Computed values

When Hf6Sn3C4 [P-6m2] is calculated with PBEsol, the density ρ is 11.62 g cm⁻³, the ΔE vs. competing phases is 15 meV atom⁻¹ and the N(E_F) is 0.29 per eV per atom.
We ran r2SCAN on YHf4N6 [Cmcm] and found that its density ρ is 10.79 g cm⁻³, its ΔE vs. competing phases is -57 meV atom⁻¹, its atomization energy per atom is 7.27 eV atom⁻¹ and its N(E_F) is 0.10 per eV per atom.
When Hf9Si8N16 [No. 12] is calculated with PBEsol, the density ρ is 8.36 g cm⁻³, the ΔE vs. competing phases is 148 meV atom⁻¹ and the N(E_F) is 0.18 per eV per atom.
When Pd3Au7 intermetallic [No. 12] is calculated with r2SCAN, the density ρ is 16.90 g cm⁻³, the ΔE vs. competing phases is 5 meV atom⁻¹, the atomization energy per atom is 3.72 eV atom⁻¹ and the N(E_F) is 0.29 per eV per atom.
We ran r2SCAN on Pd2ZnAl2 [P4/mbm] and found that its density ρ is 7.31 g cm⁻³, its atomization energy per atom is 4.03 eV atom⁻¹ and its N(E_F) is 0.168 per eV per atom.
We ran PBEsol on Nd2NiIn intermetallic [No. 63] and found that its density ρ is 7.80 g cm⁻³, its ΔE vs. competing phases is 38 meV atom⁻¹ and its N(E_F) is 0.93 per eV per atom.
We ran r2SCAN on nickel hafnium oxide (NiHfO4) [No. 13] and found that its density ρ is 8.39 g cm⁻³, its ΔE vs. competing phases is 145 meV atom⁻¹ and its atomization energy per atom is 5.93 eV atom⁻¹.
When CdTa3S6 [P6322] is calculated with r2SCAN, the density ρ is 7.14 g cm⁻³, the ΔE vs. competing phases is -13 meV atom⁻¹, the atomization energy per atom is 5.43 eV atom⁻¹ and the N(E_F) is 0.31 per eV per atom.
When thorium ruthenium silicide (ThRu2Si2) [No. 139] is calculated with r2SCAN, the density ρ is 9.44 g cm⁻³, the atomization energy per atom is 6.57 eV atom⁻¹ and the N(E_F) is 0.45 per eV per atom.
When YPtAu2 intermetallic [No. 59] is calculated with r2SCAN, the density ρ is 14.92 g cm⁻³, the ΔE vs. competing phases is 26 meV atom⁻¹, the atomization energy per atom is 4.98 eV atom⁻¹ and the N(E_F) is 0.28 per eV per atom.
When Ge2SiO6 [No. 136] is calculated with r²SCAN+rVV10, the density ρ is 5.69 g cm⁻³ and the atomization energy per atom is 5.58 eV atom⁻¹.
We ran r²SCAN+U+rVV10 on RbFe(SeO3)2 [R-3] and found that its density ρ is 4.26 g cm⁻³.
When palladium niobium sulfide (PdNb9S16) [No. 164] is calculated with r2SCAN, the density ρ is 4.98 g cm⁻³, the ΔE vs. competing phases is -3 meV atom⁻¹, the atomization energy per atom is 5.45 eV atom⁻¹ and the N(E_F) is 0.44 per eV per atom.
When Li3YB2N4 [No. 164] is calculated with r2SCAN, the density ρ is 2.80 g cm⁻³, the ΔE vs. competing phases is 66 meV atom⁻¹ and the atomization energy per atom is 5.22 eV atom⁻¹.
When scandium carbide (Sc4C3) [No. 220] is calculated with r²SCAN+rVV10, the density ρ is 3.87 g cm⁻³, the ΔE vs. competing phases is -57 meV atom⁻¹ and the atomization energy per atom is 6.38 eV atom⁻¹.
When Na3Li8CuAl12O24 [No. 164] is calculated with HSE06, the density ρ is 3.68 g cm⁻³ and the ΔE vs. competing phases is 35 meV atom⁻¹.
We ran PBEsol on Hf3B5Bi [P-6m2] and found that its density ρ is 11.62 g cm⁻³, its ΔE vs. competing phases is 27 meV atom⁻¹ and its N(E_F) is 0.15 per eV per atom.
When InSbO2F4 [No. 14] is calculated with r²SCAN+rVV10, the density ρ is 5.63 g cm⁻³, the ΔE vs. competing phases is 40 meV atom⁻¹ and the atomization energy per atom is 4.11 eV atom⁻¹.
We ran r2SCAN on PtZr4C2Cl3 [R-3m] and found that its density ρ is 6.12 g cm⁻³, its ΔE vs. competing phases is 184 meV atom⁻¹, its atomization energy per atom is 6.15 eV atom⁻¹ and its N(E_F) is 0.25 per eV per atom.
When yttrium thorium carbide (YTh2C6) [No. 15] is calculated with PBEsol, the density ρ is 7.88 g cm⁻³, the ΔE vs. competing phases is 46 meV atom⁻¹ and the N(E_F) is 0.31 per eV per atom.
We ran r²SCAN+rVV10 on KSc4O2N3 [No. 166] and found that its density ρ is 4.00 g cm⁻³, its ΔE vs. competing phases is 2 meV atom⁻¹ and its atomization energy per atom is 6.37 eV atom⁻¹.
We ran r²SCANh on Mg23ON15H [P1] and found that its density ρ is 2.69 g cm⁻³.
We ran r²SCAN+rVV10 on potassium bismuth telluride (K7BiTe2) [No. 71] and found that its density ρ is 2.90 g cm⁻³, its ΔE vs. competing phases is 19 meV atom⁻¹ and its atomization energy per atom is 2.31 eV atom⁻¹.
When TiCuAg2 intermetallic [No. 129] is calculated with r2SCAN, the density ρ is 8.61 g cm⁻³, the ΔE vs. competing phases is 33 meV atom⁻¹, the atomization energy per atom is 3.62 eV atom⁻¹ and the N(E_F) is 0.42 per eV per atom.
We ran r²SCAN+rVV10 on bismuth ruthenium oxide (BiRuO5) [No. 1] and found that its density ρ is 5.87 g cm⁻³, its ΔE vs. competing phases is 158 meV atom⁻¹ and its atomization energy per atom is 4.28 eV atom⁻¹.
We ran r2SCAN on Sc2Zr2GeS8 [No. 12] and found that its density ρ is 3.37 g cm⁻³, its ΔE vs. competing phases is 44 meV atom⁻¹ and its atomization energy per atom is 5.29 eV atom⁻¹.
When lead titanium oxide (Pb3Ti2O7) [No. 36] is calculated with r²SCAN+rVV10, the density ρ is 8.44 g cm⁻³, the ΔE vs. competing phases is 40 meV atom⁻¹ and the atomization energy per atom is 5.60 eV atom⁻¹.
When Ra(NO3)2 [Pnma] is calculated with r²SCAN+rVV10, the density ρ is 4.35 g cm⁻³, the ΔE vs. competing phases is 30 meV atom⁻¹ and the atomization energy per atom is 4.33 eV atom⁻¹.
We ran r2SCAN on Zn2GaO2(BO3) [No. 55] and found that its density ρ is 5.64 g cm⁻³, its ΔE vs. competing phases is 35 meV atom⁻¹ and its atomization energy per atom is 4.94 eV atom⁻¹.
When sodium oxide (NaO2) [No. 63] is calculated with r2SCAN, the density ρ is 2.58 g cm⁻³, the ΔE vs. competing phases is -47 meV atom⁻¹ and the atomization energy per atom is 3.13 eV atom⁻¹. Experimentally, NaO2 (Fm-3m) has a density of 2.21 g/cm³.
We ran r2SCAN on TaSiSb [P4/nmm] and found that its density ρ is 10.06 g cm⁻³, its ΔE vs. competing phases is 67 meV atom⁻¹, its atomization energy per atom is 5.38 eV atom⁻¹ and its N(E_F) is 0.20 per eV per atom.
We ran r²SCAN+rVV10 on PtRhSbTe3 [No. 4] and found that its density ρ is 9.63 g cm⁻³, its ΔE vs. competing phases is 83 meV atom⁻¹, its atomization energy per atom is 4.13 eV atom⁻¹ and its N(E_F) is 0.56 per eV per atom.